Simulation summary

Ba-Ir-Cu compound BaIrCu2 [R-3m], with the lattice vectors of BaNiCu2 by r2SCAN+rVV10 -> density of electronic states g(E) within roughly 0.2 eV on either side of the Fermi level 0.536 states/eV per atom, mean Fermi velocity ⟨v_F⟩ 4.128 10⁵ m/s
Pd5AuBi [P4/mmm] by SCAN -> density of electronic states g(E) within roughly 0.2 eV on either side of the Fermi level 0.637 states/eV per atom
Ag-Ti compound AgTi4 [R-3m], with the lattice vectors of AgAl4 by HSE -> density of electronic states g(E) within roughly 0.2 eV on either side of the Fermi level 0.766 states/eV per atom
Ba2WTiO6 (barium tungsten titanium oxide) [Fm-3m], with the lattice vectors of Sr2WTiO6 by r²SCAN -> density of electronic states g(E) within roughly 0.2 eV on either side of the Fermi level 0.273 states/eV per atom
Ce2AsCl2I [P4mm], +1% uniaxial strain along [001] by LAK -> density of electronic states g(E) within roughly 0.2 eV on either side of the Fermi level 1.686 states/eV per atom, spin polarisation in the vicinity of the Fermi level 99.17 %, maximum local spin moment 1.127 μB
Cu-Fe compound Cu5Fe [Cmmm] by GGA-PBEsol (remark: doubtful: two programs disagree under PBEsol) -> density of electronic states g(E) within roughly 0.2 eV on either side of the Fermi level 0.794 states/eV per atom, maximum local spin moment 2.657 μB
6R-TaSe2, +1% uniaxial deformation along [11-20], cell otherwise fixed by HSE06+D3(BJ) -> density of electronic states g(E) within roughly 0.2 eV on either side of the Fermi level 0.440 states/eV per atom, strain-induced change in total energy 1.102 meV atom⁻¹, uniaxial stress (+ tensile, − compressive) 1.803 GPa
W-Nb compound W3Nb [Cmcm] by DFT-LDA (remark: doubtful) -> density of electronic states g(E) within roughly 0.2 eV on either side of the Fermi level 0.366 states/eV per atom
YScNb3C4 [Cm], -1.2% biaxial strain in the (001) plane by HISS -> density of electronic states g(E) within roughly 0.2 eV on either side of the Fermi level 0.228 states/eV per atom
Y-Pd compound Y8Pd [P-62m] by TASK -> density of electronic states g(E) within roughly 0.2 eV on either side of the Fermi level 1.135 states/eV per atom
Pd-Pt compound PdPt4 [C2/m], at 4 gigapascals by vdW-DF-cx -> density of electronic states g(E) within roughly 0.2 eV on either side of the Fermi level 1.801 states/eV per atom
Sn4C2TeSe [P-6m2] by SCAN -> density of electronic states g(E) within roughly 0.2 eV on either side of the Fermi level 0.385 states/eV per atom
Hf-Co compound Hf3Co [Cmcm] by BLYP -> density of electronic states g(E) within roughly 0.2 eV on either side of the Fermi level 1.262 states/eV per atom
SrPdSb (strontium palladium antimonide) [P6_3/mmc] by GGA-PBEsol -> density of electronic states g(E) within roughly 0.2 eV on either side of the Fermi level 0.909 states/eV per atom, Voigt–Reuss–Hill shear modulus 23.38 GPa, Young's modulus E in the Hill approximation 62.10 GPa, elastic constant C11 122.7 GPa, elastic constant C12 83.40 GPa, elastic constant C13 35.05 GPa
HfWSi (hafnium tungsten silicide) [P-62m] by optPBE-vdW -> density of electronic states g(E) within roughly 0.2 eV on either side of the Fermi level 0.998 states/eV per atom
Mg-Ir-Li compound MgIrLi2 [P4/mmm] by HSE03 (remark: doubtful) -> density of electronic states g(E) within roughly 0.2 eV on either side of the Fermi level 0.299 states/eV per atom, mean Fermi velocity ⟨v_F⟩ 8.152 10⁵ m/s
Ni-In compound Ni2In [Cmcm] by DFT-LDA -> density of electronic states g(E) within roughly 0.2 eV on either side of the Fermi level 0.716 states/eV per atom
D022-type Ni3Al by GGA-PBEsol -> density of electronic states g(E) within roughly 0.2 eV on either side of the Fermi level 1.236 states/eV per atom, mean Fermi velocity ⟨v_F⟩ 1.858 10⁵ m/s, Voigt–Reuss–Hill shear modulus 76.85 GPa, Young's modulus E in the Hill approximation 204.5 GPa, elastic constant C11 275.0 GPa, elastic constant C12 141.4 GPa; vs experiment: Ni3Al (L1_2, Pm-3m): shear modulus = 77.8 GPa, Young's modulus = 203.1 GPa
Ti-Cr-Rh compound Ti2CrRh [P4/mmm] by mTASK -> density of electronic states g(E) within roughly 0.2 eV on either side of the Fermi level 0.687 states/eV per atom, mean Fermi velocity ⟨v_F⟩ 3.531 10⁵ m/s
Ta2PdS6 (tantalum palladium sulfide) [C2/m], -1.5% (001) biaxial strain by rev-vdW-DF2 -> density of electronic states g(E) within roughly 0.2 eV on either side of the Fermi level 0.152 states/eV per atom
Hf2ScN (hafnium scandium nitride) [P6_3/mmc] by HSE -> density of electronic states g(E) within roughly 0.2 eV on either side of the Fermi level 0.489 states/eV per atom
LaY2Co2B2O3 [I4/mmm] by SOGGA -> density of electronic states g(E) within roughly 0.2 eV on either side of the Fermi level 0.359 states/eV per atom
Ga2NAs [R3m], +0.8% biaxial strain in the (0001) plane by DFT-LDA -> density of electronic states g(E) within roughly 0.2 eV on either side of the Fermi level 0.125 states/eV per atom, strain-induced change in total energy 1.358 meV atom⁻¹, ⟨σ_∥⟩ (tension positive) 1.577 GPa
AuBiOSe [P4/nmm], with the lattice vectors of AgBiOSe by GGA-PBEsol -> density of electronic states g(E) within roughly 0.2 eV on either side of the Fermi level 0.079 states/eV per atom
ψ-Au3In2, -0.8% (10-10) biaxial strain by TM -> density of electronic states g(E) within roughly 0.2 eV on either side of the Fermi level 0.276 states/eV per atom
NaCrF6 [Fm-3m], on the lattice of NaMoF6 by BLYP (remark: doubtful: the average over energy may be far from the value at the Fermi level itself, and can even change the other way) -> density of electronic states g(E) within roughly 0.2 eV on either side of the Fermi level 1.013 states/eV per atom
Co-Sn-Pd-Ni compound Co3Sn2Pd2Ni [P-4m2] by AM05 -> density of electronic states g(E) within roughly 0.2 eV on either side of the Fermi level 1.383 states/eV per atom, spin polarisation in the vicinity of the Fermi level -60.65 %, maximum local spin moment 1.359 μB
Sr2Pd4As3 (strontium palladium arsenide) [I-4m2] by mBEEF -> density of electronic states g(E) within roughly 0.2 eV on either side of the Fermi level 0.357 states/eV per atom
VGe2 (vanadium germanide) [P6_222], +2% (0001) biaxial strain by DFT-LDA (remark: doubtful: the average over energy may be far from the value at the Fermi level itself, and can even change the other way) -> density of electronic states g(E) within roughly 0.2 eV on either side of the Fermi level 0.602 states/eV per atom
Sr4Au3Sb (strontium gold antimonide) [I4/mmm] by BEEF-vdW -> density of electronic states g(E) within roughly 0.2 eV on either side of the Fermi level 0.581 states/eV per atom
Sr-Pd-Fe-Al compound SrPdFeAl5 [Imm2] by r²SCAN -> density of electronic states g(E) within roughly 0.2 eV on either side of the Fermi level 0.382 states/eV per atom, spin polarisation in the vicinity of the Fermi level -29.31 %, Voigt–Reuss–Hill shear modulus 48.60 GPa, Young's modulus E in the Hill approximation 119.6 GPa, maximum local spin moment 2.271 μB, ν_VRH 0.230
Ta-Nb-Co-Mo compound TaNbCo4Mo2 [P-4m2], with the lattice vectors of TaNbW4Mo2 by r²SCAN -> density of electronic states g(E) within roughly 0.2 eV on either side of the Fermi level 0.613 states/eV per atom, spin polarisation in the vicinity of the Fermi level -46.32 %, maximum local spin moment 2.181 μB